Simulation summary

Rh2InP (space group #59) / r²SCAN / unit-cell edge length a 3.553 Å / cell parameter along the b axis 5.627 Å / length of lattice vector c 6.541 Å
CrRhNi6 (space group #187) / GGA-PBEsol / mean density of states in a window of roughly ±0.4 eV centred on E_F 1.696 states/eV per atom / spin polarisation near the Fermi level 14.25 % / maximum atom-resolved spin moment 1.737 μ_B
Ni3C (space group R-3c), S substituting for C, 1 in 8 / r²SCAN / unit-cell edge length a 4.621 Å / length of lattice vector c 12.85 Å / mean dopant-site bond length (CN = 6) 2.063 Å / ΔV/V (per-atom volumes) 3.314 %
Li4Ta7Nb5O32 (space group #1) / r²SCAN / frequency of the highest optical mode at Γ in the computed cell 920.1 cm-1 / mixing energy relative to LiNb3O8 and LiTa3O8 in the P21/c structure -0.520 meV per atom
Sc2Ni6Si (space group #164) / GGA-PBEsol / formation enthalpy -0.6 eV atom⁻¹
Ca2Pd2Ag(100) surface (space group #71), 8.9 Å thick film / r²SCAN / WF 3.2 eV
RbVN2 (space group Fd-3m), C substituting for N, 1 in 16 / LDA / calculated largest E_g near the Fermi energy 0.211 eV / calculated E_LUMO − E_HOMO 0.000 eV
Zn2SiGeP4 (space group #82), neutral point defect P_Zn (site 1 of 2), cell size N_atoms = 40 / HSE / calculated largest E_g near the Fermi energy 0.944 eV / calculated E_LUMO − E_HOMO 0.000 eV